First-principles data

compound, space group, system, functional, remark, result, experiment
trigonal Mn2AgF6, "P321, #150", -, PBE+U, -, largest local spin magnetic moment μ_spin 4.610 μ_B, -
orthorhombic LuCrO3, -, +3% biaxial strain in the (001) plane, DFT (PBEsol), not the ground state, "largest local spin magnetic moment μ_spin 2.333 μ_B; average in-plane normal stress (+ tensile, − compressive) 9.902 GPa", "unstrained LuCrO3 (Pnma): ordered moment 2.51 μB (for Cr, 4.2 K)"
orthorhombic Fe4MnSi3, "Amm2, #38", -, DFT (PBE), -, largest local spin magnetic moment μ_spin 2.660 μ_B, -
orthorhombic FeInF5, "Cmcm, #63", -, DFT (r2SCAN), -, largest local spin magnetic moment μ_spin 3.720 μ_B, -
hexagonal Hf3Co3Ge2Si, "P-6, #174", -, DFT-LDA, doubtful, largest local spin magnetic moment μ_spin 0.001 μ_B, -
tetragonal La2FeAlO6, "P4/mmm, #123", -, BLYP, doubtful, largest local spin magnetic moment μ_spin 2.136 μ_B, -
tetragonal Eu2Os5GaSi8, "I4/mmm, #139", -, PBE+U, -, largest local spin magnetic moment μ_spin 6.660 μ_B, -
orthorhombic MnFePtCo, "Pmmm, #47", -, r2SCAN+rVV10, -, largest local spin magnetic moment μ_spin 3.448 μ_B, -
triclinic Fe2CoZn7O10, "P1, #1", -, PBE+U, -, largest local spin magnetic moment μ_spin 3.720 μ_B, -
monoclinic Ca2Ti2MnO8, "C2/m, #12", +1% biaxial strain in the (001) plane, DFT (r2SCAN), -, largest local spin magnetic moment μ_spin 2.497 μ_B, -
orthorhombic Li4Sc3Mn3O12, "F222, #22", -, PBE+U, -, largest local spin magnetic moment μ_spin 3.680 μ_B, -
cubic SrBaRu2O6, "Fm-3m, #225", -, AM05, doubtful, largest local spin magnetic moment μ_spin 1.153 μ_B, -
hexagonal GdRu3Pt3As4, "P-6m2, #187", -, PBE+U, -, largest local spin magnetic moment μ_spin 6.890 μ_B, -
hexagonal Ba3Eu3C2Bi2, "P63/mmc, #194", -, PBE+U, -, largest local spin magnetic moment μ_spin 6.660 μ_B, -
rhombohedral TiFeO3, "R3c, #161", +2.25% biaxial strain in the (0001) plane, DFT (PBEsol), -, "largest local spin magnetic moment μ_spin 3.613 μ_B; strain energy 9.994 meV atom⁻¹; average in-plane normal stress (+ tensile, − compressive) 7.162 GPa", "unstrained TiFeO3 (ilmenite, R-3): ordered moment 4 μB (for Fe)"
monoclinic Ca4MnFe8O17, "C2, #5", -, DFT (r2SCAN), -, largest local spin magnetic moment μ_spin 4.280 μ_B, -